First-principles data

monoclinic HfO2, P_O defect, O site with 3 Hf ligands, mean bond length 2.08 Å, net spin moment 1 μB when the charge is +2 and 0 μB when it is +1, metastable geometry at charge +1 by HSE06 (remark: it has rearranged away from the named sites; one charge is never the lowest (negative U); such values missed their lab check) => relaxation energy in charge state +2, from the equilibrium geometry of charge state +1 0.97 eV, Huang–Rhys factor in charge state +2, starting from the geometry of charge state +1 25, effective vibrational energy ħΩ of the charge +2 state along the +2/+1 configuration coordinate 33 meV, relaxation energy in charge state +1, from the equilibrium geometry of charge state +2 0.98 eV, Huang–Rhys factor in charge state +1, starting from the geometry of charge state +2 25, effective vibrational energy ħΩ of the charge +1 state along the +2/+1 configuration coordinate 33 meV
amorphous SiO2 with 4.1×10¹⁴ OH/cm², bis(ethylcyclopentadienyl)ruthenium adsorbed on a full inhibitor layer of tris(dimethylamino)(methyl)silane (bound by SiMe(NMe2)3 + H* → SiC5H15N2* + C2H7N; 1.4 per nm²), less one molecule per cell,, slab cell with a surface area of 1.45 nm² by HSE06-D3(BJ)//r2SCAN+rVV10 (remark: not checked against measurements; one patch of a glass that a learned potential made; the slab has a lower form) => adsorption energy of the intact molecule, negative when bound -1.25 eV
amorphous In-Ga-Zn oxide (In:Ga:Zn = 1:3:6), O atom (bonded to 1 In and 3 Zn; 3.62 Å from the defect) at an O vacancy (charge 0; the missing O was bonded to 1 Ga and 3 Zn; nearest metals Zn at 1.5 Å, Zn at 1.6 Å, Zn at 1.9 Å, Ga at 2.6 Å and Zn at 3.1 Å) by r2SCAN (remark: not checked against measurements; a learned potential made the glass; includes a lasting rearrangement of the glass; with the core hole its sign may differ) => initial-state oxygen 1s core-electron binding energy minus its mean value in the film without defects -0.40 eV, change in the atom's initial-state O 1s binding energy on introducing the defect 0.12 eV
gaseous AlCp, name: (cyclopentadienyl)aluminium by binary-encounter-Bethe (BEB) theory on Hartree-Fock orbitals with an ωB97M-V threshold (remark: not checked against measurements) => electron-impact TICS at 10 eV 0.970 Å², electron-impact TICS at 12 eV 2.38 Å², electron-impact TICS at 15 eV 4.11 Å², electron-impact TICS at 20 eV 7.01 Å², electron-impact TICS at 30 eV 11.0 Å², electron-impact TICS at 50 eV 13.8 Å²
amorphous Si3N4 surface with 4.3 NH2 nm⁻² and 4.3 NH nm⁻², reaction [C5H8O2]H* + RuO4 → [C5H8O2]ORuO2(OH)* at a full inhibitor layer of pivalic acid (bound by tBuCOOH + NH2* → C5H9O2* + NH3; 3.4 per nm²), cell footprint 1.16 nm², gas pressure set to 10 Pa by transition-state theory on r2SCAN+rVV10 (remark: not checked against measurements; an unconfirmed saddle; its edge-sharing tetrahedra may be unusually reactive; its electronic state is in doubt; one patch of a glass that a learned potential made; the slab has a lower form; with estimated vibrations) => Arrhenius parameter E_a for the rate constant from the adsorbed state at 250 °C 1.16 eV, log10 of the prefactor of the reaction from the adsorbed state in s⁻¹ at 250 °C 12.1, log10 of the first-order rate constant for reaction of the adsorbed species, in s⁻¹, at 250 °C 1.0
Pt adatom on free-standing O-doped 1H-MoTe2 monolayer (one upper-face Te replaced by O), landing site for approach from below by r2SCAN+rVV10 => atoms-in-molecules (AIM) charge on Pt -0.50 e, Hirshfeld spin moment of Pt 0.00 Bohr magnetons, net spin moment 0 Bohr magnetons, shortest Pt-Te distance 2.51 Å, shortest Pt-Mo distance 2.84 Å
α-Al2O3 (R-3c), Co on Al's site, in the growth that favours it most, with chemical potentials relative to the elements of -1.77 eV for Co and -6.62 eV for Al by r2SCAN with HSE06 band edges (remark: not checked against measurements) => formation energy (charge +2, Fermi level at VBM) -1.73 eV, formation energy (charge +1, Fermi level at VBM) -1.27 eV, formation energy (charge 0, Fermi level at VBM) 0.34 eV, formation energy (charge -1, Fermi level at VBM) 4.32 eV, formation energy (charge -2, Fermi level at VBM) 11.09 eV, midgap formation energy 0.27 eV
a-HfO2/a-Al2O3 interface with a nearby oxygen vacancy, 0.1 Å into the amorphous Al2O3 from interface 1, total charge 0, reaction: the O vacancy + H2 → 2 H on its cations by RPBE (remark: one path at one site in one model; more than one step, with one saddle converged; a lower spin state wasn't relaxed; not checked against measurements) => barrier for the forward reaction 0.87 eV, energy of the transition state relative to the final state 1.73 eV